{"compound": "monoclinic Ag5Pt7", "space_group": "P2/m", "system": "Pd incorporated on the Ag sublattice (next to 5 Ag and 7 Pt), 1 in 10", "method": "SOGGA", "remark": "doubtful: it includes the strain energy of another functional's geometry", "substitution energy [eV]": -0.2}
{"compound": "orthorhombic Al2GaP3", "space_group": "Cmc21", "method": "HISS+SOC", "computed band gap [eV]": 2.8}
{"compound": "monoclinic Pb3S5Zn2", "space_group": "C2/m", "system": "(0 1 0) surface, 4.1 Å film", "method": "DFT (PBEsol)", "ionization potential [eV]": 5.4}
{"compound": "tetragonal FeNiSn2V2", "space_group": "I-42d", "method": "DFT (PBEsol)", "volume [Å³/atom]": 16}
{"compound": "monoclinic Ge3Mo5Si3Ti5", "space_group": "Cm", "system": "neutral Ti-on-Mo antisite (4-fold site), 32-atom cell, from the pure elements", "method": "r2SCAN+SOC", "remark": "doubtful: it includes the strain energy of another functional's geometry", "formation energy [eV]": -1.0}
{"compound": "monoclinic ordered CaGa1.5Al0.5", "space_group": "Cm", "system": "(0 1 0) surface, 6.7 Å film", "method": "DFT (PBEsol)", "remark": "doubtful", "density of states within about 0.2 eV of the Fermi level [states/eV per atom]": 0.581}
{"compound": "monoclinic In3NP2", "space_group": "Cm", "method": "DFT (PBEsol)", "remark": "doubtful: it relaxed to a cell whose proportions differ from the given one's by over 8%", "computed gap between filled and empty levels [eV]": 0.000}
{"compound": "rhombohedral CsPrS2", "space_group": "R-3m", "system": "(11-20) surface, 8.4 Å film", "method": "HSE06 hybrid DFT", "magnetic moment [μB/atom]": 0.5}
{"compound": "tetragonal CoHfIn5", "space_group": "P4/mmm", "system": "neutral Co monovacancy, 28-atom cell", "method": "HSE06 hybrid DFT", "density of states within about 0.4 eV of the Fermi level [states/eV per atom]": 0.368}
{"compound": "orthorhombic Co3Ge3Ti2W", "space_group": "Amm2", "system": "(0 1 0) surface, 10.5 Å film", "method": "MACE-MPA-0 (machine-learned potential)", "surface energy [J/m2]": 2.2}
{"compound": "cubic CoGaGeRu", "space_group": "F-43m", "system": "(1 1 0) surface, 8.3 Å film", "method": "HSE06 hybrid DFT", "work function [eV]": 4.9}
{"compound": "AcBrFI", "system": "S incorporated on the F sublattice in a sheet, 1 in 9", "method": "SOGGA", "electron affinity [eV]": 5.7}
{"compound": "Ni3ZnAl2", "space_group": "P4/mmm", "system": "(110) surface, 4.1 Å film", "method": "DFT (PBEsol)", "density of states within about 0.2 eV of the Fermi level [states/eV per atom]": 0.659}
{"compound": "Y4SiSeS2", "space_group": "P2/m", "system": "Lu substituting for Y (next to 3 S, 1 Se and 2 Si), 1 in 16", "method": "DFT (PBEsol)", "substitution energy [eV]": 0.3}
{"compound": "tetragonal AlAsB2P2", "space_group": "I-4m2", "system": "(1 0 0) surface, 8.6 Å film", "method": "HSE06 hybrid DFT", "remark": "doubtful: it includes the strain energy of another functional's geometry", "surface energy [J/m2]": 1.2}
{"compound": "monoclinic Te8TiWZr2", "space_group": "C2/m", "system": "freestanding sheet, 1 layer", "method": "HSE06 hybrid DFT", "remark": "doubtful: it includes the strain energy of another functional's geometry", "formation energy [eV/atom]": -0.6}